Calculated properties

| Crystal | Space group | Case | Functional | Remark | Result |
|---|---|---|---|---|---|
| YPtSn2 | P4/mmm | - | WC | doubtful | average v_F 6.445 10⁵ m/s |
| tantalum nitride | P63/mmc | - | PBEsol | doubtful | average v_F 4.862 10⁵ m/s |
| Au3As | Pm-3m | - | LDA | doubtful | average v_F 8.626 10⁵ m/s |
| Hf2PtCu | P4/mmm | - | LDA | - | average v_F 3.486 10⁵ m/s |
| Al | Fm-3m | - | PBEsol | doubtful | average v_F 14.95 10⁵ m/s |
| AuGaO2 | P3m1 | - | PBE | - | average v_F 1.323 10⁵ m/s |
| Hg2PCl | P3m1 | - | PBE | doubtful | average v_F 3.692 10⁵ m/s |
| NiCu | R-3m | constrained to the TiCu lattice | PBEsol | - | average v_F 2.466 10⁵ m/s; DOS spin polarization near E_F -59.02 %; max. atomic spin moment m_s 0.402 Bohr magnetons |
| CuSb2Au | Cmmm | - | PBEsol | doubtful | average v_F 11.84 10⁵ m/s |
| germanium antimonide | Fm-3m | biaxial ε_∥ = +1%, (001) plane | PBE | - | average v_F 13.84 10⁵ m/s; strain-induced change in total energy 2.229 meV/atom; direction-averaged in-plane stress σ_ip (positive for tension) 1.514 GPa |
| PbSiGe2 | P3m1 | biaxial ε_∥ = -0.75%, (0001) plane | r2SCAN | doubtful | average v_F 4.454 10⁵ m/s |
| VSbCl | P3m1 | - | vdW-DF-cx | not the ground state | average v_F 1.692 10⁵ m/s; max. atomic spin moment m_s 0.982 Bohr magnetons |
| B1 cadmium telluride | - | biaxial ε_∥ = +1%, (001) plane | LDA | - | average v_F 5.557 10⁵ m/s |
| Si2CGe | R3m | +3% uniaxial deformation along [0001] | r²SCAN+rVV10 | doubtful | average v_F 7.926 10⁵ m/s |
| CuScPCl | R3m | constrained to the CuScAsCl lattice | vdW-DF | - | average v_F 1.832 10⁵ m/s; max. atomic spin moment m_s 0.000 Bohr magnetons |
| CoFe | P21/m | - | r2SCAN | doubtful | average v_F 4.780 10⁵ m/s |
| TiNbN2 | P4/mmm | +2.4% biaxial (110) strain at constant perpendicular cell length | PBEsol | doubtful | average v_F 7.198 10⁵ m/s |
| ruthenium | P63/mmc | - | PBE | - | average v_F 5.019 10⁵ m/s |
| SnGe | P63/mmc | - | MS2 | doubtful | average v_F 9.866 10⁵ m/s |
| ZrMoN2 | P-6m2 | -1% biaxial strain in the (10-10) plane | r2SCAN | doubtful | average v_F 2.568 10⁵ m/s |
| TaNbAsP | P3m1 | +3.6% shear, axes [11-20] and [0001] | PBE | doubtful | average v_F 2.881 10⁵ m/s |
| AuIn2 | P-3m1 | - | rSCAN | doubtful | average v_F 11.31 10⁵ m/s |
| Sn2CdIn | Fm-3m | - | PBE | doubtful | average v_F 8.835 10⁵ m/s |
| sodium antimonide | Pmm2 | constrained to the Ag3Sb lattice | PBEsol | - | average v_F 7.450 10⁵ m/s |